Within r²SCAN+U, melilite-type CoSr2Ge2O7 is found to have an isochoric specific heat at 298 K of 0.471 J/(g K).
Within r²SCAN+rVV10, ordered Sr0.5Ca0.5Se [R-3m, #166] is found to have an isochoric specific heat at 298 K of 0.336 J/(g K).
AgK2As [Cmcm, #63] was studied in r²SCAN+rVV10, where its isochoric specific heat at 298 K equals 0.372 J/(g K).
Within r2SCAN meta-GGA, Rb2UO2Cl4·2H2O [P-1, #2] is found to have an isochoric specific heat at 298 K of 0.464 J/(g K).
NdAsO4 [I41/a] was studied in r2SCAN meta-GGA, where its isochoric specific heat at 298 K equals 0.389 J/(g K).
AuCuF6 [P2_1/c, #14] was studied in r2SCAN meta-GGA, where its isochoric specific heat at 298 K equals 0.458 J/(g K).
Within r²SCAN+U+rVV10, MnRa2Cl6 [P2_1/c, #14] is found to have an isochoric specific heat at 298 K of 0.300 J/(g K).
BaCO3 (barium carbonate) [R3m, #160] was studied in r2SCAN meta-GGA, where its isochoric specific heat at 298 K equals 0.419 J/(g K).